Simulation summary

At the r²SCAN0 level, V2BaF12 (space group #203) shows a calculated electronic band gap of 6.47 eV. At the r²SCAN+U level, alpha-TiO shows a density of 4.77 g/cm3. As measured, it has a density of 4.93 g/cm³ (α, monoclinic, theoretical density). According to r²SCAN+U, NiYBaO4 (space group #129) has a V/N of 13.6 Å^3/atom. At the HSE06+D3 level, CrP2N5 (space group #2) shows a calculated minimum direct band gap of 3.24 eV and a density of 2.99 g/cm3. According to r²SCAN, MoSi(110) surface (space group #129) has a work function φ of 4.50 eV. According to PBE0, Ni3TeO6-type WFeMn2O6 (remark: the magnetic order is undecided) has a net magnetic moment μ of 0.40 Bohr magnetons per atom. According to r²SCAN, CrAgAl2 (space group Pmm2) has a V/N of 15.4 Å^3/atom. According to optB86b-vdW, SbBr3Cl6 (space group #2) has a V/N of 31.0 Å^3/atom. According to r²SCAN, MgCaO2 (space group #129) has a ΔH_f of -3.01 eV/atom. At the r²SCAN+U level, MoV2O6 (space group #8) shows a calculated electronic band gap of 0.61 eV. According to r²SCAN+rVV10, Li2BeGeO4 (space group Pc) has a density of 3.58 g/cm3, a formation energy with respect to competing phases of -13 meV atom⁻¹ and a cohesive energy (E_coh) of 5.23 eV/atom. According to r²SCAN, La3Th4Ga3 (space group Im-3m) has a ΔH_f of -0.24 eV/atom. According to r²SCAN, LiMn2CuAs2 (space group P-4m2) has a calculated minimum direct band gap of 0.79 eV. At the GW (G0W0@r²SCAN) level, H12O2KV3F24 (space group #148) (start: r²SCAN) shows a calculated electronic band gap of 7.51 eV. At the r²SCAN+rVV10 level, CaBaSi (space group #62) shows a net magnetic moment μ of 0.00 Bohr magnetons per atom. According to r²SCAN, V2SiO4(100) surface (space group #227) (remark: may be polar) has an E_surf of 1.62 J m⁻². According to r²SCAN, Ta4Ba3O12(110) surface (space group #123) has an E_surf of 1.18 J m⁻². According to r²SCAN, Mn2CuNaSe3 (space group #63) has a net magnetic moment μ of 0.00 Bohr magnetons per atom. At the r²SCAN level, MoNi4P (space group P4/nmm) shows a ΔH_f of -0.17 eV/atom. According to r²SCAN+rVV10, CoSbSe3 (space group #62) (spin polarisation off) has a V/N of 21.3 Å^3/atom. According to r²SCAN, Co2FeZr3N (space group #227) has a density of 7.49 g/cm3, a formation energy with respect to competing phases of 21 meV atom⁻¹, a cohesive energy (E_coh) of 5.88 eV/atom and a density of states at the Fermi level of 0.57 per eV per atom. At the r²SCAN+rVV10 level, Si2Se3 (space group #148) shows a calculated minimum direct band gap of 2.84 eV. According to PBEsol+DMFT at 600 K with a fixed double counting, V3Mg6Li23N16 (space group #217) (double counting: fixed, bands: pbesol, kelvin: 600) has a magnetic-ion PDOS normalized to the total DOS at the poorer DMFT gap edge (0 when the gap is absent or determined by a wide band) of 0.00 %. At the r²SCAN level, Sc2CaSrO5 (space group #11) shows a density of 4.26 g/cm3, a formation energy with respect to competing phases of 29 meV atom⁻¹ and a cohesive energy (E_coh) of 6.43 eV/atom.